Computed values

We ran r2SCAN+rVV10 on Al$_2$TiSe$_4$ (P$\bar{3}$m1) (remark: the magnetic order is undecided) and found that its total magnetic moment per atom is 0.0 μB/atom.
We ran DFT-HSE06 on YCo$_3$O$_6$ (C2/m) and found that its calculated electronic band gap is 4.2 eV.
We ran DFT-r2SCAN on FeCoB$_8$ (Pmn2$_1$) and found that its rigidity modulus is 187 GPa and its elastic modulus (E) is 456 GPa.
When KY$_2$(CN)(CN$_2$)$_3$ (P2$_1$/m) is calculated with DFT-r2SCAN, the total magnetic moment per atom is 0.0 μB/atom.
When NaCa$_{15}$Y$_{31}$GeO$_{64}$ (R3m) is calculated with DFT-r2SCAN, the V/N is 16 Å³ per atom.
We ran DFT-r2SCAN on UPt$_7$Ag$_2$ (C2/m) and found that its V/N is 17 Å³ per atom.
We ran DFT-HSE06 on Cu2ThTi2O7 (C2/m) and found that its formation enthalpy is -2.7 eV atom⁻¹.
We ran DFT-PBEsol on Ba4Pt4CdZn2In (P222) and found that its total magnetic moment per atom is 0.0 μB/atom.
When La$_7$Cu$_8$RhO$_{16}$ (P$\bar{1}$) is calculated with r2SCANh, the V/N is 17 Å³ per atom.
When ZnSnF$_4$ (C2/c) is calculated with r2SCAN for the defects, against the other code's G0W0 band edges, the p-type limit of E$_F$ − E$_V$(G0W0) is 2.89 eV and the n-type doping limit below the G0W0 CBM is 1.72 eV.
We ran DFT-HSE06 on H$_4$TeO$_5$ (C2/c) and found that its V/N is 10 Å³ per atom.
We ran DD-r2SCANH with spin-orbit coupling on ZnUO$_4$ (P2$_1$/c) and found that its calculated electronic band gap is 3.7 eV.